Simulation summary

Zr₃CN (R3m, #160), neutral Zr vacancy (next to 3 C and 3 N), 35-atom cell, from the pure elements / hybrid DFT (HSE06) (remark: doubtful: it includes the strain energy of another functional's geometry) / defect formation energy 5.92 eV